VTlRb₂Cl₆ (P2₁/m, no. 11) | r²SCAN+U+rVV10 | minimum V–Cl interatomic distance 2.38 Å | minimum Tl–Cl interatomic distance 2.98 Å | minimum Rb–Cl interatomic distance 3.27 Å
La3MgAg (Cmcm) | DFT (r2SCAN) | minimum La–Mg interatomic distance 3.32 Å | minimum La–Ag interatomic distance 3.34 Å
BiIrMg₄ (C2/c, no. 15) | DFT (r2SCAN) | minimum Mg–Ir interatomic distance 2.62 Å | minimum Mg–Bi interatomic distance 3.01 Å
NpLi₃Br₈ (C2/m, no. 12) | r²SCAN+rVV10 | minimum Li–Br interatomic distance 2.58 Å | minimum Np–Br interatomic distance 2.69 Å
Sc₄Y₂Se₉ (P-3c1, no. 165) | r²SCAN+rVV10 | minimum Sc–Se interatomic distance 2.68 Å | minimum Y–Se interatomic distance 2.80 Å
V₂Nb (Fd-3m, no. 227) | DFT (r2SCAN) | first-neighbor distance r(V–V) 2.52 Å | minimum Nb–V interatomic distance 2.95 Å
ordered Ba₀.₂Ca₀.₈Te (C2/m, no. 12) | r²SCAN+rVV10 | minimum Ca–Te interatomic distance 3.15 Å | minimum Ba–Te interatomic distance 3.38 Å
Y8IrGa2 (C2/m) | DFT (r2SCAN) | minimum Y–Ir interatomic distance 2.92 Å | minimum Y–Ga interatomic distance 2.96 Å